a CCo₂Ta₄(1 1 1) slab (Fd3̄m, no. 227) was studied in r2SCAN meta-GGA, where its surface energy equals 2.90 J/m².

AlBO₄Zn (Pnma, no. 62) was studied in HSE06 hybrid DFT, where its net magnetic moment equals 0.00 μB per atom.

zinc-blende aluminum monophosphide was studied in G₀W₀@r2SCAN, before the exciton, where its theoretical band gap by G0W0, before the exciton equals 2.65 eV.

Within r2SCAN meta-GGA, interstitial He in LuHf2Ta4N8 (P2/m) is found to have a binding energy of one added He atom of -0.56 eV, a volume that one added He atom takes up of 1.8 Å³ and a change of the cell's net moment with one He atom added of 0.00 μB.

ordered Nd₂Te₀.₅Se₂.₅ (I4̄, no. 82) was studied in r2SCAN meta-GGA (remark: 4f moments left out), where its net magnetic moment equals 0.00 μB per atom.

Within r2SCAN meta-GGA, Fe₂MnS₄ (I4̄, no. 82) is found to have a density of 3.28 g/cm³, an energy above competing phases of 47 meV/atom and a cohesive energy of 4.15 eV/atom.

La₂O₅Sr₂ (R3̄m, no. 166) was studied in HSE06 hybrid DFT, where its theoretical band gap equals 5.05 eV.

CsRbSn2O3 (R-3m) was studied in HSE06 hybrid DFT, where its formation energy equals -1.40 eV per atom.

Mg₆O₃₆TcV₁₁ (Cm, no. 8) was studied in r2SCAN meta-GGA, where its bulk modulus equals 75 GPa.

Within r2SCAN meta-GGA, CuP₃Si₂ (Imm2, no. 44) is found to have a shear modulus of 64 GPa and a Young's modulus of 159 GPa.

Mo2ZnSi2 (P4/mbm) was studied in r2SCAN meta-GGA, where its density equals 7.47 g/cm³, its energy above competing phases equals 111 meV/atom, its cohesive energy equals 4.64 eV/atom and its states at Fermi level equals 0.15 per eV per atom.

Within r2SCAN+rVV10, LiO₄RbSc₂ (P6₃/mmc, no. 194) is found to have a theoretical band gap of 4.09 eV.

Within r2SCAN+U with independent particles and HSE06's gap, where absorption reaches 1 per μm, Li15CuNi4(PO4)8 (P1) (gap: HSE06, wavelength: 589, thickness: 500) is found to have a photon energy at which absorption reaches 1 per μm of 2.95 eV.

BaTa2O6 (P-31m) was studied in r2SCAN meta-GGA, where its electronic permittivity by r2SCAN equals 3.70.

Within r2SCAN+rVV10, an As₃₃Ga₃₈(0 0 1) slab (P4̄m2, no. 115) is found to have a work function of 4.56 eV.

Cs₃S₁₀Sc₆ (Pm, no. 6) was studied in r2SCAN+rVV10, where its mean surface energy of the equilibrium shape equals 0.46 J/m², its share of the equilibrium shape on its main form of face equals 43 %, its flatness of the equilibrium shape equals 1.59, its elongation of the equilibrium shape equals 1.04, its sphericity of the equilibrium shape equals 0.83 and its formation energy of a 5 nm particle equals -1.950 eV per atom.